{"formula": "Ge(OMe)4 adsorbed on α-cristobalite SiO2(101) with 4.9 single silanols per nm²", "case": "not dissociated, surface concentration 0.61E14 cm-2", "xc": "r²SCAN+rVV10", "d_min(H···O) for O-H···O hydrogen bonds donated by the surface [Å]": 1.79, "maximum change in C–O bond length upon adsorption [Å]": 0.019}